## V$_4$Mn$_2$C$_5$ in No. 12
r²SCAN results
volume: 9.6 A^3/atom